{"compound": "cubic NiS", "space_group": "#225", "system": "ε_biax = -1% in the (001) plane", "method": "revPBE", "Fermi-level density of states [states/eV per atom]": 0.715, "average vF [10⁵ m/s]": 6.469, "energy relative to the unstrained structure [meV atom⁻¹]": 2.105, "mean in-plane stress σ∥ (positive = tensile) [GPa]": -3.029}